Simulation summary

Compound, Theory, Shortest bond from adsorbate C to surface Hf [Å], Longest C-H bond length within the adsorbate [Å], C-C bond length within the adsorbate [Å]
CH2CCH2* on Hf/N-terminated HfN(100), rev-vdW-DF2, 2.34, 1.11, 1.43